[r²SCAN] hexagonal PdPtGe (P63mc): bulk modulus = 166 GPa
[r²SCAN] orthorhombic LaY4S5 (Immm): bulk modulus = 96 GPa